Simulation summary

HSE03+SOC predicts that Al6Hf2Zn3Zr (space group No. 12) has a volume per atom of 16.7 Å³ per atom.
hybrid DFT (HSE06) predicts that NPtTa3 (space group No. 47) has a volume per atom of 14.7 Å³ per atom.